{"compound": "gas-phase dissociative electron attachment e⁻ + TiCl(OMe) → TiCl + OCH3⁻", "method": "CCSD(T)//ωB97X-D3(BJ)", "remark": "not checked against measurements", "thermochemical threshold at 0 K [eV]": 3.57}
{"compound": "ZrF₄⁻ + NH₃⁺ ion-pair channel of gas-phase ZrF₄(NH₃) under electron impact", "method": "ωB97M-V//ωB97X-D3(BJ)", "remark": "not checked against measurements", "thermochemical threshold at 0 K [eV]": 10.52}
{"compound": "gas-phase reaction of Bi(NH₂) with a free electron to produce Bi and the NH₂⁻ anion", "method": "B2GP-PLYP-D3(BJ)//ωB97X-D3(BJ)", "remark": "not checked against measurements", "thermochemical threshold at 0 K [eV]": 1.38}
{"compound": "gas-phase ion-pair formation e⁻ + Ga(MeCp)Me2 → GaMe2⁺ + MeCp⁻ + e⁻", "method": "r2SCAN-D4//ωB97X-D3(BJ)", "remark": "not checked against measurements", "thermochemical threshold at 0 K [eV]": 7.25}
{"compound": "the gas-phase ion-pair formation e⁻ + IrCp(CO)(OH2) → Ir(CO)(OH2)⁺ + Cp⁻ + e⁻", "method": "PBE0-D3(BJ)//ωB97X-D3(BJ)", "remark": "not checked against measurements", "thermochemical threshold at 0 K [eV]": 8.77}
{"compound": "electron-impact dissociative attachment of AlHFCl gas forming AlFCl and H⁻", "method": "B2GP-PLYP-D3(BJ)//ωB97X-D3(BJ)", "remark": "not checked against measurements", "thermochemical threshold at 0 K [eV]": 3.01}
{"compound": "electron ionization of gaseous NbCl₅(AsH₃) with neutral loss of NbCl₅ to leave AsH₃⁺ and 2 free electrons", "method": "r2SCAN-D4//ωB97X-D3(BJ)", "remark": "not checked against measurements", "thermochemical threshold at 0 K [eV]": 10.07}
{"compound": "Ir(CO)₂⁺ formation from gas-phase IrI(CO)₂ (e⁻ + IrI(CO)₂ → Ir(CO)₂⁺ + I + 2e⁻)", "method": "ωB97M-V//ωB97X-D3(BJ)", "remark": "not checked against measurements; a ground state's spin is unsure", "thermochemical threshold at 0 K [eV]": 11.04}